First-principles data

According to r²SCAN on r²SCAN+rVV10 geometries, a C atom (in C2H4O; bonded to 3 H and C) of reacted MeCHO (inserted into a surface Si-O bond) on dried amorphous SiO2 substrate with exposed, strained silicon sites and 1.4 × 10¹⁴ free OH groups per cm² (coverage 0.69 per nm²) (remark: one small patch, and a learned potential made the glass; the surface is metastable, as it has a lower form; other products may be lower) has a ground-state Bader charge of C of -0.05 e, a Bader charge on core-ionised C, counting the hole's positive charge of -1.09 e and a ΔN_Bader of the adsorbate (core-hole state minus ground state, overestimates charge transfer) of 0.16. At the HSE06 level, the hafnium-vacancy pair (Hf_{In}–V_{Ga}) in indium gallium zinc oxide in No. 10 (Ga and Zn ordered in rows, charge -1, spin 1/2, on the In site with 6 O at a mean 2.19 Å, about C1 symmetry, nucleus: Zn with 4 O at 1.95 to 2.00 Å, 1.96 Å from the atom with the most spin, the lower in isotropic coupling's size of 2 such) shows a ⁶⁷Zn quadrupolar coupling constant C_Q of 11.3 MHz, a quadrupolar asymmetry parameter η_Q of 0.87, an integrated spin magnetization in the atom's Voronoi volume of 0.007 electrons, a s-orbital spin population in the atom's PAW sphere of -0.004 electrons, a PAW-sphere p spin population of the atom of -0.006 electrons and an integrated d spin density inside the atomic PAW sphere of 0.016 electrons. At the rev-vdW-DF2//r²SCAN+rVV10 level, the reaction Hf* + 4 F* + 2 HCOOH(g) → Hf vacancy + HfF2(HCOO)2(g) + 2 HF(g) at a top Hf atom (originally bonded to 5 F and 1 O) on amorphous HfO2 with 6.7 F/nm² (1.19 nm² cell) (remark: r2SCAN+rVV10 missed its lab check on which materials etch; one patch of a glass that a learned potential made; the surface is metastable, as it has a lower form) shows an overall ΔE per removed atom of 3.85 eV. According to optB88-vdW//rev-vdW-DF2, ZnCl adsorbed on the Ru (0001) facet (remark: the same calculation in rev-vdW-DF2 missed its lab check; some starts fell apart, so it may be short-lived) has a reaction energy of formation from solid zinc, gaseous HCl and gaseous H2 of -1.71 eV.